Computed values

r²SCAN+rVV10 gives triclinic C<sub>10</sub>H<sub>8</sub>Cl<sub>2</sub>N<sub>2</sub>OSV in #2 a V-site V<sub>zz</sub> of 7.42 ×10²¹ V/m², an EFG asymmetry parameter η at the V site of 0.05, an absolute value of eQV_zz/h at the vanadium nucleus of 9.32 MHz, a highest NQR transition frequency for V of 2.00 MHz, an O-site V<sub>zz</sub> of -2.50 ×10²¹ V/m² and an EFG asymmetry parameter η at the O site of 0.33.
DFT (r2SCAN) gives Ag3SBr in Cmcm a S-site V<sub>zz</sub> of 3.56 ×10²¹ V/m², an EFG asymmetry parameter η at the S site of 0.45, an absolute value of eQV_zz/h at the sulfur nucleus of 5.97 MHz and a highest NQR transition frequency for S of 3.08 MHz.
DFT (r2SCAN) gives BaSc2Si3O10 in P21/m a Ba-site V<sub>zz</sub> of 12.8 ×10²¹ V/m², an EFG asymmetry parameter η at the Ba site of 0.06, an absolute value of eQV_zz/h at the barium nucleus of 73.2 MHz, a highest NQR transition frequency for Ba of 36.6 MHz, a Sc-site V<sub>zz</sub> of 2.69 ×10²¹ V/m² and an EFG asymmetry parameter η at the Sc site of 0.89.
r²SCAN+U predicts that Ni5SnO4(BO3)2 in Pnma has a Sn-site V<sub>zz</sub> of 13.9 ×10²¹ V/m² and an EFG asymmetry parameter η at the Sn site of 0.49.
DFT (r2SCAN) gives A15 Mo3Pt in Pm-3n a Mo-site V<sub>zz</sub> of 4.77 ×10²¹ V/m², an EFG asymmetry parameter η at the Mo site of 0.00, an absolute value of eQV_zz/h at the molybdenum nucleus of 2.54 MHz, a highest NQR transition frequency for Mo of 0.761 MHz and a Pt-site V<sub>zz</sub> of 0.00 ×10²¹ V/m².
DFT (r2SCAN) predicts that tetragonal iron cobalt aluminum boride Fe<sub>2</sub>Co<sub>5</sub>AlB<sub>2</sub> in #127 has a B-site V<sub>zz</sub> of -0.41 ×10²¹ V/m², an EFG asymmetry parameter η at the B site of 0.61, an absolute value of eQV_zz/h at the boron nucleus of 0.398 MHz and a highest NQR transition frequency for B of 0.211 MHz.
r²SCAN+rVV10 gives CsLi2ICl2 in P21/m a Cs-site V<sub>zz</sub> of 2.07 ×10²¹ V/m², an EFG asymmetry parameter η at the Cs site of 0.80, an absolute value of eQV_zz/h at the cesium nucleus of 0.172 MHz, a highest NQR transition frequency for Cs of 0.034 MHz, a Li-site V<sub>zz</sub> of -0.13 ×10²¹ V/m² and an EFG asymmetry parameter η at the Li site of 0.82.
DFT (r2SCAN) predicts that BaSbS2F in P4/nmm has a Ba-site V<sub>zz</sub> of 0.53 ×10²¹ V/m², an EFG asymmetry parameter η at the Ba site of 0.00, an absolute value of eQV_zz/h at the barium nucleus of 3.00 MHz, a highest NQR transition frequency for Ba of 1.50 MHz, a Sb-site V<sub>zz</sub> of -28.4 ×10²¹ V/m² and an EFG asymmetry parameter η at the Sb site of 0.00.
DFT (r2SCAN) gives hexagonal Ti-Ga compound Ti<sub>2</sub>Ga in #194 a Ga-site V<sub>zz</sub> of 2.06 ×10²¹ V/m², an EFG asymmetry parameter η at the Ga site of 0.00, an absolute value of eQV_zz/h at the gallium nucleus of 8.53 MHz and a highest NQR transition frequency for Ga of 4.26 MHz.
r²SCAN+rVV10 gives SrTi8S16 in P-3m1 a Sr-site V<sub>zz</sub> of -7.76 ×10²¹ V/m², an EFG asymmetry parameter η at the Sr site of 0.00, an absolute value of eQV_zz/h at the strontium nucleus of 57.2 MHz and a highest NQR transition frequency for Sr of 9.54 MHz.
DFT (r2SCAN) predicts that orthorhombic rhodium palladium silicide RhPdSi<sub>2</sub> in #26 has a Rh-site V<sub>zz</sub> of 3.79 ×10²¹ V/m², an EFG asymmetry parameter η at the Rh site of 0.47, a Pd-site V<sub>zz</sub> of 5.37 ×10²¹ V/m², an EFG asymmetry parameter η at the Pd site of 0.58, an absolute value of eQV_zz/h at the palladium nucleus of 85.7 MHz and a highest NQR transition frequency for Pd of 24.3 MHz.
r²SCAN+U+rVV10 gives Co(BF4)2 in C2/c a Co-site V<sub>zz</sub> of -6.08 ×10²¹ V/m², an EFG asymmetry parameter η at the Co site of 0.76, an absolute value of eQV_zz/h at the cobalt nucleus of 61.8 MHz, a highest NQR transition frequency for Co of 12.4 MHz, a B-site V<sub>zz</sub> of -0.83 ×10²¹ V/m² and an EFG asymmetry parameter η at the B site of 0.05.